Task: estimate the r2SCAN meta-GGA result for the (10-11) surface of Y5Co19P12 in P-62m.
Answer: γ<sub>surf</sub> 2.09 J/m2